Computed values

Si3As3N (P63/m) by PBEsol+D3(BJ) (remark: doubtful: it includes the strain energy of another functional's geometry) -> ΔE_f -0.04 eV per atom
GeBiSbTe₄ (R3m) by rev-vdW-DF2 -> ΔE_f -0.14 eV per atom